DFT results

Formula & Space group & Case & Functional & Zn-induced change in net cell magnetic moment (one atom added) [μB] \\
\hline
LaNi$_4$Si & Cmmm & Zn$_\text{i}$ & DFT-r2SCAN & 0.00 \\